Computed values

- NiMgSi (Pnma): DFT-HSE06 computed electronic band gap 0.00 eV
- CuInTe2 (I-42d), Pt substituting for In, 1 in 8: DFT-PBEsol computed E<sub>LUMO</sub> − E<sub>HOMO</sub> 0.000 eV
- Pd<sub>3</sub>Fe (I4/mmm), (100) facet, 7.7 Å film: PET-OMat-S (machine-learned potential) surface energy per unit area 1.63 J m⁻²
- Pb<sub>4</sub>Sr<sub>2</sub>Te<sub>3</sub>Se<sub>3</sub> (C2/m): DFT-PBEsol E<sub>f</sub> -0.90 eV atom⁻¹
- caesium trifluoromethoxide (CsCOF<sub>3</sub>) (P2<sub>1</sub>/c): DD-r2SCANH computed widest gap in the density of states around E<sub>F</sub> 11.33 eV, computed E<sub>LUMO</sub> − E<sub>HOMO</sub> 11.33 eV
- Al<sub>2</sub>Na<sub>2</sub>SSe<sub>3</sub> (C2), bromine substitutional on sulfur, 1 in 6: DFT-r2SCAN cell length a 11.66 Å, b lattice parameter 6.494 Å, unit cell dimension c 6.525 Å, average distance from the impurity site to the 2 nearest atoms 2.610 Å, volumetric strain based on volume per atom 1.860 %
- CaAs<sub>2</sub> (Pnma): SevenNet-0 (machine-learned potential) average volume per atom 23.5 A^3/atom
- cobalt monoselenide (CoSe) (R-3m), sheet, 2 layers: DFT (LDA) DOS near E<sub>F</sub> (about ±0.2 eV) 0.937 states/eV per atom
- Mo<sub>3</sub>Ti<sub>2</sub> (R-3m), (11-20) facet, 6.6 Å film: DFT-HSE06 DOS near E<sub>F</sub> (about ±0.2 eV) 0.743 states/eV per atom
- Rh<sub>3</sub>W (Pmmn), (100) facet, 8.6 Å film: DFT-r2SCAN work function 5.13 eV
- Nb<sub>3</sub>S<sub>4</sub> (P6<sub>3</sub>/m): BEEF-vdW DOS near E<sub>F</sub> (about ±0.4 eV) 0.452 states/eV per atom
- Pd<sub>4</sub>Si, (101) film, about 9 Å thick, with Au for the outermost Pd: DFT-HSE06 computed electronic band gap 0.00 eV
- AlCoMn<sub>2</sub> (P4mm), iron substitutional on cobalt, 1 in 8: DFT-PBEsol (remark: doubtful) DOS near E<sub>F</sub> (about ±0.4 eV) 0.723 states/eV per atom, spin polarization P close to the Fermi level 50.00 %, total spin magnetic moment of the cell 16.28 Bohr magnetons, largest local magnetic moment (spin contribution) 2.060 Bohr magnetons
- NiPdLaGe<sub>2</sub> (P4/nmm), (100) facet, 4.2 Å film: DFT-r2SCAN DOS near E<sub>F</sub> (about ±0.2 eV) 0.693 states/eV per atom
- AuCu2GaTe4 (I-42m), neutral native gallium interstitial, 32-atom supercell, elemental reference states: DFT-PBEsol defect formation enthalpy ΔH<sub>f</sub> -0.37 eV
- Sc<sub>2</sub>Te, (100) film, about 8 Å thick, with Al for the outermost Sc: DFT-PBEsol DOS near E<sub>F</sub> (about ±0.2 eV) 1.145 states/eV per atom
- vanadium(IV) selenide (VSe<sub>2</sub>), chlorine substitutional on selenium in a sheet, 1 in 24: DFT-HSE06 computed widest gap in the density of states around E<sub>F</sub> 0.564 eV, computed E<sub>LUMO</sub> − E<sub>HOMO</sub> 0.564 eV, total spin magnetic moment of the cell 13 Bohr magnetons, largest local magnetic moment (spin contribution) 1.472 Bohr magnetons
- AlCo<sub>2</sub>Si, (110) film, about 8 Å thick (on the ordered crystal's own axes), with In for the outermost Al: DFT-r2SCAN (remark: doubtful) spin polarization P close to the Fermi level -24.26 %
- Al<sub>7</sub>GaP<sub>3</sub>As<sub>5</sub> (Pm), neutral arsenic vacancy (site 4 of 5), 32-atom cell: DFT-PBEsol average outward breathing displacement of the defect's nearest neighbours -0.224 Å, max. displacement of host atoms 0.478 Å
- NiLu, (010) film, about 8 Å thick: BEEF-vdW work function 3.81 eV
- Al2SiS (I-42d), (110) surface, 15.7 Å film: DFT-r2SCAN ionization energy 5.27 eV
- Ni<sub>2</sub>CoTiSi<sub>2</sub> (P2<sub>1</sub>/m), (001) facet, 13.9 Å film: DFT-HSE06 (remark: doubtful: it includes the strain energy of another functional's geometry) surface energy per unit area 2.64 J m⁻²
- GaYI<sub>4</sub> (C2/m), sheet, 1 layer: rVV10 E<sub>f</sub> -1.33 eV atom⁻¹
- HfZrO (Cmmm): DFT (LDA) DOS near E<sub>F</sub> (about ±0.4 eV) 0.532 states/eV per atom
- AgYSrSe<sub>3</sub> (Cmcm), phosphorus substitutional on selenium (5-fold site), 1 in 18: AM05 (remark: doubtful: it includes the strain energy of another functional's geometry) energy of substitution 2.27 eV
- Zr3Ti4NiSi8 (Pm), neutral Si vacancy (site 4 of 8), 32-atom cell, from the pure elements: r2SCAN+rVV10 defect formation enthalpy ΔH<sub>f</sub> 2.73 eV
- V3P (I-4): PET-OMat-S (machine-learned potential) average volume per atom 12.9 A^3/atom
- Mo<sub>4</sub>Zn<sub>3</sub>MgO<sub>16</sub> (C2): DFT-r2SCAN electron effective mass m* 1.32 m_0
- Fe5Ni6Cu (Cmmm): SevenNet-l3i5 (machine-learned potential) isotropic shear modulus μ (Hill approximation) 61.81 GPa, E<sub>VRH</sub> 169.2 GPa, isotropic Poisson ratio (VRH) 0.368, aggregate compressional wave velocity V<sub>P</sub> 5.917 km/s, polycrystalline transverse sound velocity 2.701 km/s, θ<sub>D</sub>^el 403.3 K
- CrTa<sub>12</sub> (R-3m), (10-11) facet, 13.8 Å film: rMS-RPBEl computed electronic band gap 0.00 eV
- GdB2 (P6/mmm), (11-20) surface, 8.2 Å film: DFT (LDA) magnetic moment per atom 2.42 μB/atom
- KAuCl4(0 0 1) slab (P2_1/c), 12.0 Å slab: r2SCAN+SOC (remark: doubtful: it includes the strain energy of another functional's geometry) surface energy per unit area 0.13 J m⁻²